Calculated properties

According to r2SCAN+rVV10, Tl3InSn3S8 (R-3m) has a volume of 25 Å³ per atom.
At the r²SCAN level, Pd5AgS (P4/mmm) shows a volume of 15 Å³ per atom.